When CsPbPuCl6 (P1) is calculated with r2SCAN+rVV10 shifted to the HSE06 gap, the refractive index extrapolated to infinite wavelength is 1.76, the ε_∞ is 3.10, the 589 nm refractive index is 1.78, the Δn (long-wavelength limit) is 0.059, the birefringence at 589 nm is 0.064 and the Abbe number is 45.
When Ba4Ag2N (I4/mmm) is calculated with r2SCAN meta-GGA, the λ at the reflectance dip is 530 nm and the reflectance at the dip is 26 %.
We ran r2SCAN meta-GGA on WFeCo (Imma) and found that its free-carrier plasma frequency is 3.86 eV, its v_F,rms is 2.50 ×10⁵ m/s, its bulk resistivity × electron mean free path is 9.32 ×10⁻¹⁶ Ω m², its ħω_p,min is 3.59 eV, its maximum plasma energy ħω_p is 4.01 eV and its ρλ product along the best axis is 8.51 ×10⁻¹⁶ Ω m².
We ran r2SCAN meta-GGA on Ca3Mg2Zn2 (C2/m) and found that its d_NN(Zn–Zn) is 2.55 angstrom, its Mg–Zn nearest-neighbor distance is 2.89 angstrom and its Ca–Zn nearest-neighbor distance is 3.06 angstrom.
When BiPaSe4 (P2/m) is calculated with r2SCAN+rVV10, the electric field gradient (EFG) V_zz at bismuth nuclei is 12.8 ×10²¹ V/m², the EFG asymmetry parameter η at the Bi site is 0.35, the size of the Bi NMR quadrupolar coupling C_Q is 131 MHz, the max. NQR freq. (Bi) is 21.6 MHz, the electric field gradient (EFG) V_zz at protactinium nuclei is 18.0 ×10²¹ V/m² and the EFG asymmetry parameter η at the Pa site is 0.03.
When LaYCu2O2Se2 (P4mm) is calculated with r2SCAN + SOC, the energy separation of the spin-split valence bands is 0.00 meV, the SOC-induced conduction-band spin splitting is 0.00 meV and the spin-splitting coefficient α_CB is 0.14 eV Å.
We ran r2SCAN+rVV10 on the 151Eu Mössbauer spectrum of NaEu(C2O4)(SO3)·3H2O (P-1) and found that its isomer shift (IS) at the Eu site relative to EuF3 is 0.2 mm/s.
When Mo2CoPt (Pmmm) is calculated with r2SCAN meta-GGA, the largest magnetic moment from the spin density integrated over an atomic sphere is 1.58 Bohr magnetons.
We ran r2SCAN meta-GGA on FeCuSb (R3m) and found that its volume is 17 Å³ per atom.
When RaCoO3 (P6_3/mmc) is calculated with r2SCAN+U, the density of states effective mass for electrons is 21 m_0, the effective density of states in the conduction band at 300 K is 2.4e+21 per cm³, the energy of the next same-spin conduction band above the lowest conduction band is 0.00 eV, the hole effective mass is 2.2 m_0, the m_h* (DOS) is 2.7 m_0 and the VB effective density of states at 300 K is 1.1e+20 per cm³.
We ran r2SCAN meta-GGA on Zr3NiPt2ZnAl2 (Amm2) and found that its Bader partial charge averaged over Zr sites is 1.70 e, its Bader partial charge averaged over Ni sites is -2.35 e, its Bader partial charge averaged over Pt sites is -2.61 e, its Bader partial charge averaged over Zn sites is -0.21 e and its Bader partial charge averaged over Al sites is 1.35 e.
We ran r2SCAN meta-GGA on IrSbS (Pbca) and found that its S 3p electron count per atom (filled states) is 4.5 and its band center ε_3p − E_VBM of occupied S states is -4.28 eV.
We ran r2SCAN meta-GGA on TiCoNiGe (F-43m) and found that its unscreened Drude plasma frequency ħω_p is 1.42 eV, its lowest plasmon energy ħω_pl is 17.25 eV, its percentage of solar radiation absorbed by an opaque slab is 49 %, its visible transmittance T_vis at a film thickness of 10 nm is 27 % and its average imaginary part of the interband relative permittivity (800–2500 nm) is 37.
When Na6BaBr8 (Fm-3m) is calculated with r2SCAN+rVV10, the Na–Br nearest-neighbor distance is 3.00 angstrom and the Ba–Br nearest-neighbor distance is 3.13 angstrom.
When Ca2ScZrAs4 (P2/m) is calculated with r2SCAN meta-GGA, the bulk modulus B is 72 GPa.
We ran r2SCAN meta-GGA on RbFeIO6 (P312) and found that its I–O nearest-neighbor distance is 1.89 angstrom, its Fe–O nearest-neighbor distance is 1.91 angstrom and its Rb–O nearest-neighbor distance is 2.88 angstrom.
When NaLiBa2Cl6 (P2_1/c) is calculated with r2SCAN + SOC, the energy separation of the spin-split valence bands is 0.00 meV, the valence-band spin-splitting constant is 0.00 eV Å, the SOC-induced conduction-band spin splitting is 0.00 meV and the spin-splitting coefficient α_CB is 0.00 eV Å.
We ran r2SCAN meta-GGA on Sc3Ru2Sn (P4/mmm) and found that its λ at the reflectance dip is 420 nm and its reflectance at the dip is 45 %.
When Mg16ZnAl12 (Cm) is calculated with r2SCAN meta-GGA, the average Bader volume of Mg is 8.1 Å³, the average Bader volume of Zn is 28.5 Å³ and the average Bader volume of Al is 33.9 Å³.
When Pd2TeSe2 (P2_1/m) is calculated with r2SCAN meta-GGA, the hyperbolic spectral bandwidth Δ(ħω) is 0.00 eV and the average imaginary part of the interband relative permittivity (800–2500 nm) is 38.
When Ta3Co4B7 (Cmcm) is calculated with r2SCAN meta-GGA, the volume is 9 Å³ per atom.
We ran r2SCAN meta-GGA on La2CoRhN (P4/mmm) and found that its real part of the relative permittivity at 633 nm is 0.35 and its imaginary permittivity ε″ at 633 nm is 22.
We ran r2SCAN meta-GGA on YPd6Cu (P4/mmm) and found that its real part of the relative permittivity at 633 nm is -0.14 and its imaginary permittivity ε″ at 633 nm is 17.
When Ca2Ga5Al3 (P-4m2) is calculated with r2SCAN meta-GGA, the real part of the relative permittivity at 633 nm is 4.6 and the imaginary permittivity ε″ at 633 nm is 35.
When Sc2Mg2Cu2AgZn (P-4m2) is calculated with r2SCAN meta-GGA, the volume is 17 Å³ per atom.
We ran r2SCAN meta-GGA on Mg2NiAl3 (P6_3/mmc) and found that its elastic shear modulus is 58.8 GPa, its Young's modulus is 145 GPa, its Poisson coefficient is 0.23, its density is 3.22 g/cc, its bulk modulus under hydrostatic loading is 89.7 GPa and its elastic anisotropy index Aᵁ is 0.12.
When LaScAgIn (F-43m) is calculated with r2SCAN meta-GGA, the Im ε_inter at ħω = 3 eV is 15 and the Im ε_inter at ħω = 5 eV is 9.2.
We ran r2SCAN meta-GGA on GdPtSn (P-62m) and found that its magnetic moment at the Gd site is 7.07 Bohr magnetons.
When Y2IrCu3Ga4 (P-4m2) is calculated with r2SCAN meta-GGA, the ρ × λ (worst axis) is 32.9 ×10⁻¹⁶ Ω m².
We ran r2SCAN meta-GGA on Pr4B4O11F2 (C2/c) and found that its electric field gradient (EFG) V_zz at fluorine nuclei is -2.21 ×10²¹ V/m² and its EFG asymmetry parameter η at the F site is 0.51.
We ran r2SCAN meta-GGA on Mg4PdGa3 (P4/mmm) and found that its average Bader volume of Mg is 6.1 Å³, its average Bader volume of Pd is 30.4 Å³ and its average Bader volume of Ga is 28.7 Å³.
When MgAgAu2 (I4/mmm) is calculated with r2SCAN meta-GGA, the Im ε_inter at ħω = 0.5 eV is 44, the Im ε_inter at ħω = 0.75 eV is 24, the Im ε_inter at ħω = 1 eV is 9.2, the Im ε_inter at ħω = 1.25 eV is 6.7, the Im ε_inter at ħω = 1.5 eV is 6.2 and the Im ε_inter at ħω = 2 eV is 8.6.